DFT results

compound	system	functional	remark	result
(0001) surface of β-Si$_{3}$N$_{4}$ bearing 6.0 NH$_{2}$ and 6.0 NH per square nanometer	band of the symmetric C-H stretch of CH3 bonded to Si (3 modes per cell) at the reacting site after the step N-H* + SiMe3Cl → N-SiMe3* + HCl, 1.5 nm² cell	r2SCAN+rVV10	such values missed their lab check in r2SCAN+rVV10; the product may have lower forms	intensity-weighted band center in the harmonic approximation 3004 cm-1; anharmonic vibrational frequency in the Morse approximation 2876 cm-1; ω$_{harm}$ (D in place of H) 2158 cm-1
w-AlN	Y substitutional on Al (Y$_{Al}$), neutral, 1e20 defects/cm³	PBEsol (partly with r2SCAN force constants) + T-matrix and Boltzmann transport	the same calculation in r2SCAN missed its lab check	average phonon-defect relaxation rate 1/τ at 2 THz, mass mismatch only 0.90 ns⁻¹; average phonon-defect relaxation rate 1/τ at 3 THz, mass mismatch only 6.9 ns⁻¹; average phonon-defect relaxation rate 1/τ at 4 THz, mass mismatch only 46 ns⁻¹; average phonon-defect relaxation rate 1/τ at 6 THz, mass mismatch only 150 ns⁻¹; average phonon-defect relaxation rate 1/τ at 8 THz, mass mismatch only 63 ns⁻¹; average phonon-defect relaxation rate 1/τ at 12 THz, mass mismatch only 57 ns⁻¹
formation of [In(HO$_{2}$)$_{3}$(H$_{2}$O)$_{3}$] and 2 H$_{2}$O from [In(HO$_{2}$)$_{2}$(H$_{2}$O)$_{5}$]⁺ and HO$_{2}$⁻ in aqueous solution	ligand, in any protonation state: peroxide	ωB97M-V/SMD//B3LYP-D4 with no outer waters	this method missed its lab check; the method's mean absolute error on like measurements is 8.1 log units	log10 of the association constant at 25 °C 15.2; standard Gibbs free energy change for the reaction at 25 °C -86.9 kJ/mol
zincite (ZnO)	Ru interstitial (Ru$_{i}$)	r2SCAN meta-GGA	this charge state isn't settled	nearest-neighbour Ru–O distance, charge state +4 1.92 angstrom; nearest-neighbour Ru–O distance, charge state +3 2.01 angstrom; nearest-neighbour Ru–O distance, charge state +2 2.11 angstrom; nearest-neighbour Ru–O distance, charge state +1 1.95 angstrom; nearest-neighbour Ru–O distance, charge state 0 1.93 angstrom
non-crystalline In–Ga–Zn oxide with [In]:[Ga]:[Zn] = 2:1:1	O atom (bonded to 2 In, 1 Ga and 1 Zn; 2.53 Å from the defect) at an O vacancy (charge 0; the missing O was bonded to 3 In and 1 Ga; nearest metals In at 1.5 Å, In at 1.9 Å, Ga at 2.4 Å, In at 2.8 Å and Zn at 3.2 Å)	r2SCAN meta-GGA	not checked against measurements; a learned potential made the glass; includes a lasting rearrangement of the glass; with the core hole its sign may differ	O 1s XPS binding energy shift (initial-state approximation) referenced to the mean of all O sites in the defect-free film 0.61 eV; change in the atom's initial-state O 1s binding energy on introducing the defect 0.24 eV
Rh(cyclo[CH2CHCHCHCHCH])(EtCp) adsorbed on Rh(111)	-	r2SCAN+rVV10//rev-vdW-DF2	the same calculation in rev-vdW-DF2 missed its lab check; the slab's lower magnetic state isn't used	formation energy (reference species: Rh(s), CH$_{4}$(g), H$_{2}$(g)) 11.53 eV
polar orthorhombic (Pca21) Hf0.25Zr0.75O2 with Ge on 6.25% of the cation sites	stress-free, one quasi-random Zr23Hf7Ge2O64 cell, uniform polarization reversal with the polar and spacer layers swapping roles	r2SCAN+rVV10	the band's highest image may be no saddle; another path to the same state is lower	cell volume per cation at the saddle point 35.81 Å³; computed energy gap (at the transition state) 4.63 eV
hydroxylated monoclinic ZrO2(-111), with 4.5 bridging OH per nm², carrying the product of MoCl5 → MoCl4* + Cl*	reaction MoCl4* + H2 → MoHCl3* + HCl, 1.33 nm² cell, gas at 10 Pa	transition-state theory on r2SCAN+rVV10	not checked against measurements; an unconfirmed saddle; the precursor's own reaction is doubtful; the reference surface relaxed to a lower form; with estimated vibrations	log10 of the net rate per site in s⁻¹ at 150 °C, ignoring competing reactions -14.4; log10 of the net rate per site in s⁻¹ at 250 °C, ignoring competing reactions -10.7; log10 of the net rate per site in s⁻¹ at 350 °C, ignoring competing reactions -8.4; log10 of the net rate per site in s⁻¹ at 450 °C, ignoring competing reactions -6.7
TiP-type HfP	r2SCAN structure	r2SCAN meta-GGA	-	⟨v$_{F}$⟩ 5.80 ×10⁵ m/s
CCHCHCH(O)CC* → CCHCHCHO* + C2* on Mo(321)	-	harmonic transition-state theory on rev-vdW-DF2	this method missed its lab check on barriers; the barrier may be too low, as DFT didn't follow the whole path	log10 of the rate constant of the forward reaction in s⁻¹ at 200 °C 8.4; log10 of the rate constant of the forward reaction in s⁻¹ at 300 °C 9.3; log10 of the rate constant of the forward reaction in s⁻¹ at 400 °C 9.9; lg(k$_{rev}$/s⁻¹) at 300 °C, site-normalised, unit coverages 3.5
surface decomposition of Al(C$_{2}$H$_{5}$)$_{3}$F* to Al(C$_{2}$H$_{5}$)$_{3}$* + F* on the Al termination of Al$_{3}$Ta(110)	-	harmonic transition-state theory on r2SCAN+rVV10//rev-vdW-DF2	the same calculation in rev-vdW-DF2 missed its lab check on barriers; only an estimate, as no saddle converged	log10 of the rate constant of the forward reaction in s⁻¹ at 200 °C 2.3; log10 of the rate constant of the forward reaction in s⁻¹ at 300 °C 4.2; log10 of the rate constant of the forward reaction in s⁻¹ at 400 °C 5.6; lg(k$_{rev}$/s⁻¹) at 300 °C, site-normalised, unit coverages 5.3
non-crystalline HfO$_{2}$ carrying 6.7 OH per nm² of surface	Hf atom (in C8H25HfN4; bonded to 4 N, and to 2 O of the surface) of reacted Hf(NMe2)4 (turned into C8H25HfN4 (with H from the slab, on Hf and O)), coverage 0.84 per nm²	r2SCAN ΔSCF on r2SCAN+rVV10 geometries	not checked against measurements; one small patch, and a learned potential made the glass; other products may be lower; less sure for a transition metal in a compound	ΔE$_{b}$(Hf 4f7/2) with respect to Hf with 4 N nearest neighbors in gaseous Hf[N(CH3)2]4 0.38 eV; initial-state part of the Hf 4f7/2 shift (relative to Hf bonded to 4 N in gaseous Hf(NMe2)4) 1.21 eV; final-state (screening) part of the Hf 4f7/2 shift (relative to Hf bonded to 4 N in gaseous Hf(NMe2)4) -0.83 eV